Computed values

m-Hf0.5Zr0.5O2 (-111) slab in vacuum (P21/c, 6 cation layers), Hf and Zr in alternate planes, bare, doped with 1 Ta for Hf and 1 N for O per 44 Å² cell, dopants in the outermost cation layer by one-shot HSE06 on r²SCAN+rVV10 orbitals and geometries (remark: not checked against measurements) → solution energy for uptake of monoclinic TaON and release of monoclinic HfO2 0.052 eV per Ta
Pca2_1 HfO2 (100) slab in vacuum (6 cation layers), polar axis c, bare 1×2 supercell (51 Å²), 1 Ta_Hf and 1 N_O in the outermost cation layer by r²SCAN+rVV10 (remark: not checked against measurements) → solution energy for uptake of monoclinic TaON and release of monoclinic HfO2 -0.180 eV per Ta, doping-induced change in the vacuum level difference (dopant-side surface minus opposite surface) -0.26 eV
a free-standing (101) film of 6 cation layers cut from anatase (I41/amd) TiO2, 2×1 cell, bare, doped with 1 Ta for Ti and 1 N for O per 39 Å² cell, dopants in the middle layers by r²SCAN on r²SCAN+rVV10 geometries (remark: not checked against measurements) → solution energy (taking up monoclinic TaON and giving off rutile TiO2) 0.472 eV per Ta, absolute change on doping in the vacuum-level difference between the two faces 0.00 eV